compound, space group, case, theory, remark, highest phonon wavenumber at q = 0 (without LO–TO splitting) [cm⁻¹]
HfRhCo4, F-43m, -, DFT (r2SCAN), without LO-TO splitting, 302
hexagonal CsSrCO3F, P-6m2, -, DFT (r2SCAN), without LO-TO splitting, 1446
tetragonal PtAg2Cu4 intermetallic, I4/mmm, -, EAM (force field), doubtful: it relaxed to a cell whose proportions differ from the given one's by over 8%; without LO-TO splitting, 245
tetragonal ordered Cd0.4Zn0.6Te, I-4m2, -, DFT (r2SCAN), without LO-TO splitting, 190
anti-CdI2-type dititanium oxide, P-3m1, sheared by +3% between the [11-20] and [1-100] axes, HSE12s, without LO-TO splitting, 516
PbTe3, P4/mmm, -, WC, without LO-TO splitting, 134
trigonal Rh2In3 intermetallic, P-3m1, -1.6% uniaxial strain parallel to [0001], DFT (r2SCAN), without LO-TO splitting, 213
tetragonal BeGaAlSe4 (beryllium gallium aluminum selenide), I-4, (001) in-plane biaxial strain of +0.8%, DFT (PBEsol), without LO-TO splitting, 491